HSE06 gives Ir4Rh6NiPt3 in P1 a mean density of states in a window of roughly ±0.4 eV centred on E_F of 0.902 states/eV per atom and a ΔH_mix relative to Ir2Rh3Pt2 (C2/m) and Ir2Rh3Ni2 (C2/m) of -1.299 meV per atom.
HSE06 gives Ca3LaPt8 in P3m1 a mean density of states in a window of roughly ±0.4 eV centred on E_F of 0.417 states/eV per atom.
r2SCAN predicts that S substituting for N (SN) in hexagonal Ni3N (S doping level: 16.7%) has a mean density of states in a window of roughly ±0.4 eV centred on E_F of 0.609 states/eV per atom.
r2SCAN gives ScCo2Zn in Cmcm (remark: doubtful: it relaxed to a cell whose proportions differ from the given one's by over 8%) a mean density of states in a window of roughly ±0.4 eV centred on E_F of 0.665 states/eV per atom, a DOS spin polarization near E_F of -35.55 %, a Hill shear modulus of 27.10 GPa, a Young's modulus (Voigt–Reuss–Hill average) of 75.01 GPa, a highest spin magnetic moment among all atomic sites of 1.423 μB and a ν (Hill average) of 0.384.